Calculated properties

1. Cd3Zn7Al4Se15 (space group Cm): DD-r2SCANH with spin-orbit coupling excess of the smallest direct bandgap over the fundamental bandgap at the DD-r2SCANH level 0.03 eV